{"formula": "non-crystalline InGaZnO4 formed by cooling at 3 kelvin per picosecond", "case": "O atom (bonded to 1 In and 2 Ga; 2.94 Å from the defect) at an O vacancy holding one H (charge +1; as H on metal; the missing O was bonded to 3 In; nearest metals In at 2.1 Å, In at 2.1 Å, In at 2.2 Å, Zn at 2.9 Å and Ga at 3.4 Å)", "xc": "DFT (r2SCAN)", "remark": "such values missed their lab check; a learned potential made the glass", "C_Q(¹⁷O) [MHz]": 6.02, "quadrupolar asymmetry parameter ηQ": 0.42}